Simulation summary

Within r2SCAN+rVV10, H2O adsorbed on a full inhibitor layer of acetylacetone (enol) (bound by Hacac + OH* → C5H7O2* + H2O; 2.5 per nm²) on disordered RuO2 layer on Ru(0001), with 3.8 OH per nm² (a model of ruthenium's native oxide) (1.57 nm² cell) (remark: one patch of a glass that a learned potential made) is found to have a d(O_ads–Ru_surf), shortest of 2.15 Å, a d(H_ads–O_surf), shortest of 1.48 Å, a maximum adsorption-induced O–H bond stretching in the molecule of 6 % and a sum of the Bader net atomic charges over the adsorbed molecule of 0.12 e.